DFT results

- melt-quenched amorphous InGaZnO4 (quench rate 3 K/ps), O atom (bonded to 1 In, 1 Ga and 1 Zn; 2.66 Å from the defect) at interstitial H (charge -1; as a hydroxyl; nearest metals Zn at 2.4 Å, Ga at 2.5 Å, In at 2.6 Å, In at 2.7 Å and Zn at 3.0 Å): DFT (r2SCAN) (remark: such values missed their lab check; a learned potential made the glass; it may ionize in a larger cell; metals trap two of the electrons, and in HSE06 such forms are almost never as stable as charge +1; includes a lasting rearrangement of the glass) ¹⁷O quadrupolar coupling constant C_Q 2.36 MHz, EFG asymmetry parameter η 0.62